First-principles data

r²SCAN run on H on O's site in a stack of amorphous SiO2 between Ru(0001) electrodes with 1.1 more O per nm², interface 1, a-SiO2 side, 10.3 Å from the electrode's surface plane, site bonded to 2 Si, 10.5×10¹³ /cm² (remark: one site in one model; another charge is nearly as low) finished: charge state at the electrode's Fermi level = 0.00 e, number of Bader electrons that the electrode gains from the defect = 0.00, Bader charge of the H atom = -0.69 e, length of the H atom's shortest bond, to Si = 1.45 Å
r2SCAN-D4//ωB97X-D3(BJ) run on gaseous Cu(OtBu), name: (tert-butoxo)copper (remark: not checked against measurements) finished: vertical ionization energy = 8.04 eV, adiabatic ionization energy = 7.94 eV, vertical electron affinity = 1.21 eV, adiabatic electron affinity = 1.26 eV, anion vertical detachment energy = 1.41 eV
r2SCAN+rVV10 run on methylated amorphous SiO2 with 2.8 Si-CH3/nm² and 1.4 OH/nm² (model of SiOCH), reaction O-H* + Si(nPr)(OMe)3 → O-Si(nPr)(OMe)2* + MeOH (Si(nPr)(OMe)3 = trimethoxy(propyl)silane), A = 1.45 nm² per cell (remark: one patch of a glass that a learned potential made; the saddle covers only part of the step; the slab may have a lower form) finished: Bader charge of the reacting H atom at the transition state = 0.66 e, Bader charge of the reacting Si atom at the transition state = 3.19 e
GGA-PBEsol run on unpassivated Si(100) reconstructed into asymmetric dimers with p(2×2) periodicity, band of the antisymmetric C-H stretch of CH3 bonded to N (the higher in wavenumber of 2 such; 2 modes per cell) at the reacting site after the step SiMe3(NMe2) → SiMe3* + NMe2*, in-plane cell area of 1.2 nm² (remark: not checked against measurements; the product may have lower forms) finished: infrared intensity (per cell, field normal to the surface) = 9.3 km/mol
CCSD(T)//ωB97X-D3(BJ) run on gas-phase dissociation AlH2(OtBu) → AlH2 + OtBu (remark: not checked against measurements) finished: bond dissociation energy at 0 K = 5.10 eV
LAK + Boltzmann transport with a constant mean free path run on CsCl-type ScCd, r²SCAN geometry (remark: the same calculation in r2SCAN missed its lab check) finished: ordinary weak-field Hall coefficient at 295 K (negative if electron-like) = 1.45 ×10⁻¹⁰ m³/C
PBE0-D3(BJ)//ωB97X-D3(BJ) run on reactant complex of the gas-phase abstraction Ni(tmeda)Cl2 + CH3 → Ni(CH3N(CH3)CH2CHN(CH3)CH3)Cl2 + CH4, doublet; tmeda: tetramethylethylenediamine (remark: not checked against measurements; spin-contaminated) finished: enthalpy at 298 K relative to the separated reactants = 15.2 kJ/mol
rev-vdW-DF2 run on breakdown of CHCHO already adsorbed on nickel (111) into HCO* and CH* finished: C-C distance in the transition state (breaking bond) = 1.92 Å, magnitude of the transition state's imaginary frequency (rigid slab) = 364 cm-1, net Bader charge on the adsorbate in the transition state = -0.68 e, zero-point correction to the forward barrier = -0.07 eV
transition-state theory on r2SCAN-D4//PBE0-D3(BJ) run on the gas-phase reaction TaEtCl4 → TaHCl4 + C2H4 (remark: not checked against measurements; the saddle lies below the separated products) finished: log10 of the high-pressure rate constant in s⁻¹ (200 °C) = 0.3, log10 of the high-pressure rate constant in s⁻¹ (300 °C) = 2.5, log10 of the high-pressure rate constant in s⁻¹ (400 °C) = 4.1
DD-r2SCAN + one-dimensional multiphonon theory with HSE06 coupling run on alpha-Al2O3, Ru dopant on an Al site, M_tot = 0 μ_B at q = -1, M_tot = 1 μ_B at q = -2 (remark: one charge is never the lowest (negative U); the carrier changes its orbital on the way; from an extrapolated curve; such values missed their lab check badly, and real capture can be far faster) finished: direct multiphonon capture cross-section at 300 K (electron capture at charge -1) = 4.1e-19 cm²
r2SCAN+rVV10//rev-vdW-DF2 run on CH2NH(ads) → CHNH(ads) + H(ads) on the Co(0001) surface (remark: the same calculation in rev-vdW-DF2 missed its lab check) finished: activation barrier from the adsorbed reactant = 0.31 eV, energy of the transition state relative to the gas-phase reactant = -1.39 eV
ωB97M-V/SMD//B3LYP-D4 run on third transition state in the aqueous cleavage of the Sn-O bond of Sn(OH)3-OSn(OH)3 (a cluster model of SnO2) by oxalic acid, 3 further explicit waters, etchant at 1 mol/L, a path on which the metal first binds the new group; at this point: Sn-O forms finished: Sn-O Wiberg bond order (bond to the leaving group) = 0.43, intrinsic atomic orbital charge on the central Sn = 2.00 e, intrinsic atomic orbital charge on the leaving O = -0.85 e
HISS run on bixbyite In2O3, Sc dopant on an In site, In site with 6 O ligands, mean bond length 2.19 Å, net spin moment 1 μB when the charge is +1 and 0 μB when it is 0 (remark: such values missed their lab check) finished: vertical emission energy if radiative (electron capture at charge +1) = 1.48 eV
r2SCAN+rVV10 run on coherently strained Ir on V(100), 3-monolayer film (remark: the slab's magnetism may be an artefact) finished: work function = 5.86 eV, shortest distance from the first layer to substrate V = 2.52 Å, Bader charge per atom of the first layer = -0.88 e, magnitude of the top layer's Hirshfeld spin moment per atom = 0.00 μB, top layer's d-band centre relative to the Fermi level = -1.97 eV
PBEsol (partly with r2SCAN force constants) + T-matrix and Boltzmann transport run on wurtzite BeO (P63mc), S on O's site, neutral, 1e20 defects/cm³ (remark: the same calculation in r2SCAN missed its lab check) finished: mean phonon-defect scattering rate (3 THz) = 0.45 ns⁻¹, mean phonon-defect scattering rate (4 THz) = 1.9 ns⁻¹, mean phonon-defect scattering rate (6 THz) = 22 ns⁻¹, mean phonon-defect scattering rate (8 THz) = 150 ns⁻¹, mean phonon-defect scattering rate (12 THz) = 76 ns⁻¹, mean phonon-defect scattering rate (16 THz) = 70 ns⁻¹
GGA-PBEsol run on hexagonal Y3Ni7B2 (P63/mmc), r²SCAN geometry finished: product ρλ of resistivity and mean free path (constant mean free path, along a) = 20.7 ×10⁻¹⁶ Ω m², product ρλ of resistivity and mean free path (constant mean free path, along c) = 19.0 ×10⁻¹⁶ Ω m², product ρλ of resistivity and mean free path (constant mean free path, from the conductivity's mean over directions) = 20.1 ×10⁻¹⁶ Ω m²
CCSD(T)//ωB97X-D3(BJ) run on H atom loss from gaseous SnH2Br to form SnHBr (remark: not checked against measurements) finished: bond dissociation energy at 0 K = 1.56 eV
rev-vdW-DF2 on r2SCAN+rVV10 geometries run on silicon-rich hydrogenated amorphous silicon nitride (SiN:H) with 13% H (modelled as Si52N56H16), reaction Si-Si + H2O → Si-OH + H-Si of one molecule with one Si-Si bond, at one 2.5 Å bond picked as typical, with the attacked Si bonded to 3 N and 1 Si, and the leaving Si to 3 N and 1 Si at angles of 81°, 109° and 133° to the bond (remark: barely checked against measurements; the glass is a bond-switching model; probably about 0.2 eV too low, to judge by coupled cluster on molecules; the attacked bond doesn't fully break) finished: transition-state energy (relative to the free gas and the empty glass) = 1.56 eV, activation barrier (from the molecule's lowest state beside the bond) = 2.24 eV
RPBE on rescaled r2SCAN geometries run on additional F atom in a-TiSi, in one cell, at the highest saddle of the easiest endless path, with nearby atoms Ti 1.97, Si 2.22, Ti 2.33 Å away, without zero-point energy (remark: not checked against measurements; a saddle's energy may be too low, if the glass itself settled; for H in metallic glasses such barriers are mostly above the measured ones; a learned potential made the glass) finished: activation energy of permeation (per atom, from F2 gas) = -1.19 eV, activation energy of diffusion = 1.49 eV
LDA run on polar orthorhombic HfO2 (space group Pca2₁), (011)-oriented film under -1% epitaxial (biaxial) strain, coherent switching by the shift-across (SA) path through Pbcm (remark: the same calculation in r2SCAN+rVV10 missed its lab check; real films switch at far lower fields) finished: intrinsic coercive field from the path's steepest slope (forward) = 22.4 MV/cm, intrinsic coercive field from the path's steepest slope (backward) = 22.3 MV/cm
r2SCAN+rVV10 run on pristine Rh(111) surface, reaction Me* + H* → CH4 (ligand's removal by adsorbed hydrogen; following CH4 → Me* + H*), A = 0.99 nm² per surface cell (remark: not checked against measurements; r2SCAN+rVV10's magnetism here may be an artefact; the reference surface isn't in its lowest form) finished: reaction energy (to the separated products) = 0.25 eV, reaction energy (to the adsorbed products, before desorption) = 0.03 eV, desorption energy of the gaseous product = 0.22 eV
HSE06 on r2SCAN geometries run on amorphous In-Ga mixed oxide with a molar In-to-Ga ratio of 1:5, O atom (bonded to 3 Ga; 2.70 Å from the defect) at an O vacancy holding one H (charge -1; as H on metal; the missing O was bonded to 3 Ga; nearest metals Ga at 1.6 Å, In at 1.8 Å, Ga at 2.1 Å, Ga at 3.1 Å and Ga at 3.4 Å) (remark: such values missed their lab check; a learned potential made the glass; metals trap two of the electrons, and in HSE06 such forms are almost never as stable as charge +1) finished: quadrupole coupling C_Q of ¹⁷O = 4.69 MHz
ωB97M-V//r2SCAN+rVV10 run on ZnF2(110) surface, reaction Zn* + F* + Hacac(g) → Zn(acac)* + HF(g) at a top Zn atom (originally bonded to 5 F), surface area of 1.65 nm² per cell (remark: not checked against measurements) finished: reaction energy of the ligand's uptake = -0.49 eV
RPBE on rescaled rev-vdW-DF2 geometries run on Ga in place of one Mo atom 0.1 Å below the Mo/Si-terminated tetragonal MoSi2(110) surface (remark: the same calculation in rev-vdW-DF2 missed its lab check on pure metals) finished: substitution energy (Ga taken from gaseous GaH3 minus 3/2 H2, Mo returned to solid Mo) = -0.02 eV, segregation energy (from the like site 4.6 Å deep, negative if this site is favored) = -2.96 eV
PBE0-D3(BJ) run on gas-phase reaction SiMe3(NEt2) + NH3 → SiMe2(NH2)(NEt2) + CH4 finished: magnitude of the transition state's imaginary frequency = 764 cm-1, N-H distance in the transition state (breaking bond) = 1.113 Å, Si-C distance in the transition state (breaking bond) = 2.478 Å, C-H distance in the transition state (forming bond) = 1.638 Å, Si-N distance in the transition state (forming bond) = 1.917 Å
r2SCAN-D4/SMD//B3LYP-D4 run on attack of an F⁻ ion on Ge(GeH3)2(OH)–H (a cluster mimicking germanium) with Ge–H bond cleavage under aqueous conditions, 3 extra explicit H2O, [etchant] = 1 M, direct route, no adduct (remark: this method missed its lab check) finished: Gibbs energy of the reactant complex relative to the separated reactants (25 °C) = 20.9 kJ/mol, Gibbs energy of the intermediate relative to the separated reactants (with the bond broken and a new group on the center, 25 °C) = 128.1 kJ/mol, Gibbs energy of the second transition state relative to the separated reactants (H transfer, 25 °C) = 121.5 kJ/mol, Gibbs energy of the product complex relative to the separated reactants (25 °C) = 27.2 kJ/mol
ωB97M-V//ωB97X-D3(BJ) run on gas-phase dissociation YMe2(OH) → YMe2 + OH (remark: not checked against measurements) finished: bond dissociation energy at 0 K = 5.50 eV
HSE06 on r2SCAN+rVV10 geometries run on Al(Hf) substitutional point defect at the 180° domain wall with (100) wall plane in FE orthorhombic Pca2_1 HfO2, same tetragonal distortion in both domains, no polar-layer offset, q = -1, defect at nonpolar parent coordinates (0, 0, 0), 51 Å² of DW per defect, DW motion without O leaving its cation tetrahedron (remark: not checked against measurements; depends on the cell's width) finished: barrier for the same area of wall without the defect = 0.337 eV
r2SCAN+rVV10 run on short-circuited Ru(0001)/Hf0.5Zr0.5O2(111)/Ru(0001) capacitor with a polar Pca2_1 film, 6 cation planes thick, ordered alloy, hcp Ru strained to fit the film, abrupt single-domain model, polarization counted from cubic fluorite, polarized from bottom to top, with one O vacancy just above cation plane 5 from the bottom (by its place in the cubic fluorite), on a site that is threefold in the bulk, one per 45 Å², neutral cell (remark: not checked against measurements) finished: vacancy formation energy (relative to O2 at 0 K, uncorrected) = 5.63 eV, number of electrons that the defect gives the bottom electrode's own atoms (Bader) = 0.12, number of electrons that the defect gives the top electrode's own atoms (Bader) = 0.52
HSE06 on r2SCAN geometries run on amorphous In-Ga oxide (In:Ga = 1:1), Ga atom (bonded to 5 O at 1.89 to 2.09 Å), defect-free, quenched sample 3 (remark: such values missed their lab check; a learned potential made the glass) finished: quadrupole coupling C_Q of ⁷¹Ga = -13.5 MHz
r2SCAN-D4/SMD//B3LYP-D4 run on the aqueous oxidation of the Si-Si bond of Si(SiH3)(OH)2-SiH3 (a cluster model of silicon) by peracetic acid with HF, 3 further explicit waters, etchant at 1 mol/L, its parts already together, multistep oxidation (remark: this method missed its lab check; the change with temperature is unreliable) finished: log10 of the Eyring rate per bond in s⁻¹ (80 °C, 1 mol/L of preassociated etchant) = 2.7
ωB97M-V//ωB97X-D3(BJ) run on gaseous SnH2(PH3), name: dihydrido(phosphine)tin finished: change in the cation's energy on relaxing from the neutral's geometry = -0.57 eV